{"formula": "Sn2ZrO6", "sg": "P-31m, #162", "xc": "PBEsol", "ΔH_f [eV per atom]": -2.2}
{"formula": "In4CuNi", "sg": "I422, #97", "xc": "PBEsol", "resistivity ρ at 300 K [micro-ohm cm]": 10}
{"formula": "GaHg2CuSe4", "sg": "I-4, #82", "case": "[110]–[001] shear strain: +1.5%", "xc": "PBEsol", "remark": "without LO-TO splitting", "highest Γ-point phonon frequency [cm⁻¹]": 238}
{"formula": "RhLiF4", "sg": "Cmmm, #65", "xc": "RPA@r2SCAN", "ΔH_f [eV per atom]": -2.1}
{"formula": "ZnRh2B2", "sg": "I4/mmm, #139", "xc": "PBEsol", "average volume per atom [Å^3/atom]": 11}
{"formula": "FePd2Rh", "sg": "I-4m2", "case": "at 4 GPa", "xc": "r2SCAN", "electronic density of states near the Fermi level (within about 0.2 eV) [states/eV per atom]": 0.905, "average electron speed at the Fermi level [10⁵ m/s]": 2.968, "spin polarization around the Fermi energy [%]": -38.07, "largest local magnetic moment (spin contribution) [μ_B]": 3.420}
{"formula": "HfMgN2", "sg": "P3m1, #156", "xc": "HISS", "calculated direct band gap [eV]": 5.097}
{"formula": "K3CsFr2Cl6", "sg": "C2/m, #12", "xc": "r2SCAN+D4+SOC", "calculated direct band gap [eV]": 5.178}